DFT results

Within r2SCAN, a neutral V-on-Si antisite (next to 2 Hf, 2 Si and 4 Ti) in HfTi2VSi8 (P1) (36-atom cell) is found to have a mean outward NN displacement Δr around the defect of -0.024 Å and a maximum atomic displacement in the host lattice of 0.322 Å. Within r2SCAN, a neutral missing tin atom (V(Sn)) in monoclinic Mg5Sn2 (C2/c, monoclinic) (in the magnesium-rich limit, using a cell of 28 atoms) is found to have a defect formation energy of 1.05 eV.